First-principles data

According to DFT-PBEsol, Ag$_5$Zn$_3$ (Pm, no. 6) has a ⟨d⟩ from the Zn site to its 12 NNs of 2.778 Å.